We ran HSE03 on a nanosheet of PtHfS4 (+1% in-plane biaxial strain) and found that its calculated Eg^dir is 1.963 eV.

When MgZrO3 (magnesium zirconate) (P4mm) is calculated with GW (G0W0@LDA), the calculated Eg^dir is 4.424 eV.

When SiO2 (P42/mnm) (on the lattice of GeO2) is calculated with GW (G0W0@PBE), the calculated Eg^dir is 4.292 eV.

When rock-salt lead selenide (Fm-3m) ((001) in-plane biaxial strain of +0.8%) is calculated with HSE06 hybrid DFT, the calculated Eg^dir is 0.929 eV. When unstrained PbSe (rocksalt, Fm-3m) is measured, the smallest direct gap is 0.29 eV (300 K).

When a nanosheet of GaS (gallium(II) sulfide) (constrained to the GaSe lattice) is calculated with HSE06@PBE, the calculated Eg^dir is 2.204 eV.

We ran DFT-LDA on ordered Sn0.25Si0.75C (P-43m) (uniaxial strain ε = -1% along [111]) and found that its calculated Eg^dir is 1.705 eV.

When a nanosheet of SnSSe (-2.4% uniaxial strain along the shortest lattice vector) is calculated with HSE06@PBE, the calculated Eg^dir is 2.154 eV.

We ran PBE0 on AlBiSc2O6 (R3) and found that its calculated Eg^dir is 4.391 eV.